Simulation summary

Calculations on the etch step (*O)3SiF + HF(g) + H2O(g) → (*O)2SiF2 + *OH + H2O(g) (HF breaking the Si-O back bond, with H2O as the proton's relay) on SiO$_{2}$ (amorphous, F coverage 4.1 nm⁻²) (central Si with r(Si–F) = 1.56 Å and r(Si–O) = 1.61, 1.62, 1.64 Å before reaction, scissile bond 1.64 Å, A$_{cell}$ = 1.45 nm²) with HSE06-D3(BJ)//r2SCAN+rVV10 (remark: not checked against measurements; one patch of a glass that a learned potential made; one site of one small amorphous model; the surface is metastable, as it has a lower form) yield a ΔE$_{ads}$ of the co-adsorbed reactant pair (negative if favorable) of -0.95 eV, a net energy change from isolated reactants to isolated products of -1.19 eV, a ΔE$_{r}$ for the most favorable site identified (isolated reactants → isolated products) of -1.33 eV, a reaction energy ΔE$_{r}$ (free reactants to adsorbed products, desorption excluded) of -1.77 eV and an energy required to desorb the volatile reaction product of 0.59 eV. Calculations on the transfer of one hydrogen atom from AlH(CH$_{3}$)$_{2}$* to the surface, leaving Al(CH$_{3}$)$_{2}$*, on Al/Ir-terminated IrAl(110) with Ir preadsorbed at an areal density of 15.6 nm⁻² (supercell area of 1.02 nm²) with r2SCAN+rVV10//rev-vdW-DF2 (remark: the same calculation in rev-vdW-DF2 missed its lab check on clean surfaces' barriers; a bond is so stretched that an adsorbate may be little more than its pieces; a pose with a barely broken bond is lower; an adsorbed state may be short-lived; it may split as it lands) yield an E$_{a}$ from the adsorbed reactant of 0.51 eV. Calculations on an O atom (neighbours In at 2.09 Å (which has 5 O), In at 2.15 Å (5 O), In at 2.19 Å (5 O), In at 2.31 Å (6 O)) in amorphous In2O3 (defect-free, quenched sample 7, 1 eV broadening, energy scale calibrated to ZnO's measured peak) with r2SCAN with a full core hole (remark: such values missed their lab check; a learned potential made the glass) yield an O K-edge absorption threshold (taken at a cross-section of 0.25 Mb) of 531.34 eV, a spectral centroid E$_{c}$ of the oxygen K-edge absorption in the range 528 to 548 eV of 538.65 eV, an O K-edge NEXAFS peak position (1st of 2) of 532.9 eV and a position of the 2nd of 2 oxygen K-edge absorption peaks of 539.8 eV. With HSE, we obtain for a Si atom (bonded to 1 B at 2.05 Å and 3 Si at 2.38 to 2.39 Å; bonded to the added B; 1.7 Å into the Si from the Si/SiO2 interface at the channel's upper face) at a Si dangling bond (backed by two Si and one O) with B in place of the Si (charge 0; 1.0 Å into the Si from the Si/SiO2 interface at the channel's upper face) in a stack of HfO$_{2}$-on-SiO$_{2}$ dielectric stack on the (001) surface of silicon (remark: one small model of the interface) a ground-state intrinsic atomic orbital charge q$_{IAO}$ of Si of -0.02 e. Calculations on the band of the W-F stretch of F bonded to Mo and W (2 modes per cell) at the reacting site after the step WF6 → WF5* + F* on Mo(110) with no preadsorbed species (1.1 nm² surface cell) with GGA-PBEsol (remark: such values missed their lab check in r2SCAN+rVV10; the product may have lower forms) yield a harmonic vibrational frequency (intensity-weighted average) of 499 cm⁻¹. Calculations on the B$_\text{Si}$–F$_\text{O}$ center in zircon-type HfSiO$_{4}$ (charge 0, atom: Hf with 7 O at 2.09 to 2.30 Å and 1 F at 2.21 Å, 2.2 Å from the defect) with r²SCAN yield a net Bader charge on Hf in the ground state of 2.77 e and a shift in the QTAIM atomic charge of Hf from its value in the defect-free crystal of 0.03 e. With GGA-PBEsol, we obtain for manganese cluster (n = 6) on a monolayer MoSe$_{2}$ support (lowest-lying isomer found, unreacted with the support) (remark: the same calculation in r2SCAN+rVV10 missed its lab check; rests on an intact structure that is metastable against reacting with the surface; its magnetic state differs between methods) an E_(N−1) + E$_{1}$ − E$_{N}$ (adsorbed clusters and isolated adatom) of 1.45 eV, a binding energy relative to separate adsorbed clusters of 4 and 2 atoms (positive if bound) of 2.76 eV and a binding energy relative to separate adsorbed clusters of 3 and 3 atoms (positive if bound) of 2.61 eV. With ωB97X-D3(BJ), we obtain for the gas-phase reaction of Ta((CH$_{3}$)$_{3}$CN)(N(CH$_{3}$)$_{2}$)3 with SiH$_{2}$Cl$_{2}$ giving Ta((CH$_{3}$)$_{3}$CN)(N(CH$_{3}$)$_{2}$)2(SiHCl$_{2}$) and HN(CH$_{3}$)$_{2}$ an activation entropy at 298 K and 1 bar relative to the separated reactants on the singlet surface of -173.6 J/(mol K) and a zero-point energy correction to the activation enthalpy from separated reactants (singlet pathway) of -0.3 kJ mol⁻¹. With r2SCAN on HSE06 geometries, we obtain for K on Al's site in wurtzite AlN (P63mc) (charge +1, spin 3/2, about C3v symmetry, nucleus: N with 3 Al at 1.89 to 1.91 Å and 1 K at 2.33 Å, with the most spin, mean of 3 alike) (remark: a state with opposed spins is lower; the ground state is unsure) a ¹⁴N quadrupole coupling constant e²qQ/h of 4.97 MHz and a local spin population from Voronoi analysis of 0.763 electrons. With r2SCAN+rVV10, we obtain for the removal of one surface atom as NH3(g) on β-Si$_{3}$N$_{4}$(10$\bar{1}$0) surface bearing 4.5 NH$_{2}$ and 4.5 NH per nm², with 3.0 HCl per nm² adsorbed (1.32 nm² supercell) (remark: not checked against measurements; an upper bound) an E$_{rem}$, lowest value among the sites found, any ligands sourced from the surface of 1.34 eV. With RPBE, we obtain for AuSn (P6$_{3}$/mmc) (NiAs-type phase, under pure shear stress on (0001) along [1$\bar{1}$00]) a shear stress based on instantaneous area at a shear strain γ of 14% of 2.08 GPa and a shear stress based on instantaneous area at a shear strain γ of 17.5% of 1.61 GPa. With transition-state theory on PBEsol, we obtain for a single Ag adatom on Rh(111) under 1.5% of biaxial tension (remark: not checked against measurements; only a scale, as the barrier is under 3 kT) a hop frequency per pathway in the easiest direction at 250 °C of 1.5e+11 s⁻¹ and a hop frequency per pathway in the easiest direction at 400 °C of 2.5e+11 s⁻¹.